crystal, symmetry, system, theory, remark, result
Mg2VO3, Immm, "neutral Mg vacancy, 48-atom cell, from the pure elements", DFT (PBEsol), -, defect formation enthalpy ΔHf 1.2 eV
Al9Ni2Sr, "P6/mmm, #191", "palladium dopant on a nickel site (PdNi), 1 in 12", SevenNet-l3i5 (machine-learned potential), -, substitution energy E_sub -0.2 eV
NbTe3, -, "zirconium dopant on a niobium site (ZrNb) in a sheet, 1 in 8", r2SCAN meta-GGA, -, DOS near EF (about ±0.4 eV) 0.407 states/eV per atom
TlK (10-10), "P6_3/mmc, #194", 13.9 Å film, DFT-LDA, doubtful, electron work function 2.6 eV
TaZr4S10, "C2/m, #12", "two-dimensional structure, 2 layers", r2SCAN meta-GGA, -, DOS near EF (about ±0.2 eV) 0.276 states/eV per atom
Sr2AuIn3, Cm, "Tl substituting for In (site 3 of 3), 1 in 12", r2SCAN meta-GGA, -, DOS near EF (about ±0.4 eV) 0.433 states/eV per atom
NbHf2TiO8, "Cmmm, #65", "neutral oxygen vacancy (VO) (next to 2 Hf and 1 Ti), 24-atom cell, from the pure elements", r²SCAN+D3(BJ), doubtful: it includes the strain energy of another functional's geometry, defect formation enthalpy ΔHf 7.2 eV
AlPt2Ti, "P4/mmm, #123", -, EAM (force field), doubtful: it relaxed to a cell whose proportions differ from the given one's by over 8%, bulk modulus B 180 GPa
PbSnGe10S2Se10, "Cm, #8", -, DFT (PBEsol), doubtful: it relaxed to a cell whose proportions differ from the given one's by over 8%, alloy formation enthalpy from the Pm parent compounds SnGe5SSe5 and PbGe5SSe5 0.434 meV atom⁻¹
CuCs5Sb2, "R-3m, #166", -, r2SCAN meta-GGA, -, harmonic average of the effective mass of holes over crystal directions 0.928 m_e
BaSbAs, P21/m, "Sr substituting for Ba, 1 in 8", DFT (PBEsol), -, DOS near EF (about ±0.4 eV) 0.320 states/eV per atom
AlCr3Mn2Se8, "R-3m, #166", "sulfur dopant on a selenium site (SSe) (next to 3 Cr and 1 Mn), 1 in 16", AK13, -, net spin magnetic moment per cell 38 μ_B; largest atomic spin magnetic moment 4.450 μ_B
Au4Pd3 (010), "Immm, #71", 3.9 Å film, r2SCAN meta-GGA, -, DOS near EF (about ±0.2 eV) 0.604 states/eV per atom
ZnHg2STe2 (11-20), "P3m1, #156", 8.7 Å film, PET-MAD-S 1.6 (machine-learned potential), -, surface energy 0.2 J m-2
AlZn2Ca5, "Fmmm, #69", -, HISS+SOC, -, DOS near EF (about ±0.4 eV) 0.545 states/eV per atom
Ba4HfRu3O12, R-3m, -, r2SCAN meta-GGA, -, formation energy per atom -2.5 eV/atom